r²SCAN predicts that Fe2(P2O7)Cl2 [C2] has a mean voltage with Li down to 1.5 V of 2.71 V, a capacity for Li down to 1.5 V of 545 mAh/g, a change of volume with Li down to 1.5 V of -1 % and a share of the capacity that fully reducing Fe could supply of 83 %.